First-principles data

## La2PtPd2 (space group Immm)
r²SCAN results
lattice constant a: 4.190 angstrom
lattice parameter b: 6.796 angstrom
c-axis lattice parameter: 8.067 angstrom
crystal density: 9.914 g cm⁻³
⟨d_NN⟩: 2.865 angstrom
shortest interatomic distance: 2.731 angstrom

## linzhiite (FeSi2), Bi-on-Si substitution (Bi_Si), 1 out of 16
r²SCAN results
lattice constant a: 2.753 angstrom
c-axis lattice parameter: 5.153 angstrom
average distance from the dopant site to its 5 nearest neighbors: 2.590 angstrom
lattice volume change on a per-atom basis: 6.406 %

## ZnS (space group P3m1)
r²SCAN results
lattice constant a: 3.805 angstrom
c-axis lattice parameter: 24.93 angstrom

## Zr2TaNbTe8 (space group P-3m1)
r²SCAN+D3(BJ) results
lattice constant a: 3.822 angstrom
c-axis lattice parameter: 27.20 angstrom

## Cr2B (space group I4/mcm)
r²SCAN results
lattice constant a: 5.105 angstrom
c-axis lattice parameter: 4.239 angstrom
crystal density: 6.904 g cm⁻³
⟨d_NN⟩: 2.160 angstrom
average distance from B to its 10 nearest neighbors: 2.168 angstrom
observed: a = 5.18, c = 4.316 Å (CuAl2 type), density 6.53 g/cm³ (tetragonal)

## Ga3Al2P3Sb2 (space group Cm)
r²SCAN results
lattice constant a: 6.991 angstrom
lattice parameter b: 20.34 angstrom
c-axis lattice parameter: 4.051 angstrom

## Hf2GaC (space group P63/mmc)
r²SCAN results
lattice constant a: 3.279 angstrom
c-axis lattice parameter: 13.92 angstrom
crystal density: 11.24 g cm⁻³
⟨d_NN⟩: 2.432 angstrom
shortest interatomic distance: 2.266 angstrom

## FeIrRhPd (space group P4mm)
r²SCAN results
lattice constant a: 2.733 angstrom
c-axis lattice parameter: 7.438 angstrom

## CoNi2 (space group I4/mmm), Fe substituting for Co, 1 in 9
GGA-PBEsol results
lattice constant a: 2.442 angstrom
c-axis lattice parameter: 10.46 angstrom
average distance from the dopant site to its 12 nearest neighbors: 2.446 angstrom
lattice volume change on a per-atom basis: 0.278 %

## CrRh3 (space group Pm-3m)
r²SCAN results
lattice constant a: 3.785 angstrom
crystal density: 11.04 g cm⁻³
⟨d_NN⟩: 2.677 angstrom
shortest interatomic distance: 2.677 angstrom

## YNi2Cu4 (space group I4/mmm)
r²SCAN results
lattice constant a: 6.223 angstrom
c-axis lattice parameter: 4.808 angstrom
crystal density: 8.215 g cm⁻³
⟨d_NN⟩: 2.450 angstrom
shortest interatomic distance: 2.404 angstrom

## CdInGaO4 (space group Cm), N substituting for O (next to 2 Cd, 1 Ga and 1 In), 1 in 16
r²SCAN results
lattice constant a: 10.91 angstrom
lattice parameter b: 6.167 angstrom
c-axis lattice parameter: 6.434 angstrom
average distance from the dopant site to its 4 nearest neighbors: 2.145 angstrom
lattice volume change on a per-atom basis: 0.653 %

## SrIr2Si2 (space group I4/mmm)
r²SCAN results
lattice constant a: 4.129 angstrom
c-axis lattice parameter: 10.47 angstrom
crystal density: 9.829 g cm⁻³
⟨d_NN⟩: 2.565 angstrom
shortest interatomic distance: 2.396 angstrom

## IrAu8 (space group I4/mmm)
r²SCAN results
lattice constant a: 8.649 angstrom
c-axis lattice parameter: 4.116 angstrom
crystal density: 19.07 g cm⁻³
⟨d_NN⟩: 2.850 angstrom
shortest interatomic distance: 2.838 angstrom

## YPtAg2 (space group I4/mmm)
r²SCAN results
lattice constant a: 4.048 angstrom
c-axis lattice parameter: 9.201 angstrom

## MgPb2SnTe4 (space group P2/m), Al-on-Pb substitution (Al_Pb) (site 1 of 2), 1 out of 8
r²SCAN results
lattice constant a: 7.741 angstrom
lattice parameter b: 4.453 angstrom
c-axis lattice parameter: 7.741 angstrom
average distance from the dopant site to its 6 nearest neighbors: 2.993 angstrom
lattice volume change on a per-atom basis: -2.125 %